Calculated properties

We ran r2SCAN+rVV10 on the (010) surface of RuOsTe4 (P2_1/c) and found that its ionization potential is 5.0 eV. When ReGe2 (C2/m) is calculated with r2SCAN meta-GGA, the shear modulus of elasticity is 104 GPa and the modulus of elasticity in tension is 260 GPa. We ran r2SCAN meta-GGA on Hf2V2WO12 (Pbcn) and found that its net magnetization is 0.0 μ_B/atom. When CrHg8P15 (P3m1) is calculated with r2SCAN meta-GGA, the formation enthalpy is 0.1 eV per atom.